Computed values

| Compound | Symmetry | System | Functional | Remark | Result |
|---|---|---|---|---|---|
| AlGaInP3 | Cmc2_1, orthorhombic | - | GAM | doubtful: it includes the strain energy of another functional's geometry | E_f -0.1 eV atom⁻¹ |
| K4OBr2 | I4/mmm | - | GGA-PBEsol | - | theoretical widest band gap in the vicinity of the Fermi level 0.987 eV; theoretical energy gap between occupied and unoccupied states 0.987 eV |
| ordered Ga0.4Al0.6P0.2As0.8 | R3m, rhombohedral | (11-20) face, 8.0 Å thin film | HISS | - | CBM depth below vacuum 4.0 eV |
| SnIn2Se | I-42d, tetragonal | (110) face, 9.0 Å thin film | DFT-LDA | - | VBM depth below vacuum 4.7 eV |